Simulation summary

## Zr₆FeCd₅ [Immm, no. 71]
HSE06 results
remark: doubtful: it includes the strain energy of another functional's geometry
formation energy per atom: 0.0 eV/atom

## Al₂PoTe₂ [Imm2, no. 44]
RPA@r²SCAN results
formation energy per atom: -0.5 eV/atom